DFT results

crystal & system & theory & remark & standard deviation over samples of the lowest formation energy plus long-range migration barrier (charge +1) [eV] \\
\hline
H_i in a-In-Sn-Zn-O (In:Sn:Zn = 4:1:1) & EF at the CBM, referenced to ½H2 & r²SCAN & a learned potential made the glass; the activation energy is too high, to judge by measurements on In-Ga-Zn oxides & 0.11 \\